a-InGaZnO4 (low density, 5.24 g/cc), O atom (bonded to 1 In, 1 Ga and 2 Zn at 1.88 to 2.16 Å), melt-quench model no. 7, without defects
functional: HSE06 on r²SCAN geometries
remark: such values missed their lab check; a learned potential made the glass
¹⁷O QCC (C_Q): 2.52 MHz